Simulation summary

In2SeS in Pmn21, (110) surface, 3.8 Å film by HSE12 -> electron affinity (EA) 4.33 eV
Zr2Sn3Se10 in C2/m, sheet, 1 layer by r2SCAN+D3(BJ) -> electron affinity (EA) 5.28 eV
Hg2CdMgTe4(11-20) slab in R3m, d_slab = 9.2 Å by DFT (r2SCAN) -> electron affinity (EA) 3.94 eV
ordered ScP0.5As0.5(11-20) slab in R-3m, d_slab = 3.8 Å by SCAN+rVV10 -> electron affinity (EA) 3.88 eV
HfSeTe, sheet by r2SCAN+D3(BJ) -> electron affinity (EA) 4.81 eV
KGaSe2 in C2/c, (001) surface, 16.1 Å film by SCAN+rVV10 -> electron affinity (EA) 2.73 eV
MgBiO3 in R-3, (11-20) surface, 5.6 Å film by HISS+SOC -> electron affinity (EA) 4.48 eV
Hf3S3Se2Te, neutral S vacancy defect (VS) in a sheet, 36 atoms/cell by HSEsol (remark: doubtful) -> electron affinity (EA) 4.62 eV
Ag2Se in Pnma, (100) surface, 10.5 Å film by DFT-LDA (remark: doubtful: the cells may differ in a second way, such as a distortion that only some of them made, so their differences needn't come from the stated change) -> electron affinity (EA) 5.10 eV
Ni2ZrCaSb2(11-20) slab in R3m, d_slab = 6.5 Å by DFT-LDA -> electron affinity (EA) 4.02 eV
GaHg2CsSe4(100) slab in I222, d_slab = 13.3 Å by hybrid DFT (HSE06) -> electron affinity (EA) 3.23 eV
HfTiS4 in P21, (100) surface, 17.4 Å film by DFT (PBEsol) -> electron affinity (EA) 5.64 eV